## Al$_3$As$_6$Ga$_2$In in Pm
PET-OMat-S+D3(BJ) (machine-learned potential) results
mean atomic volume: 24 A^3/atom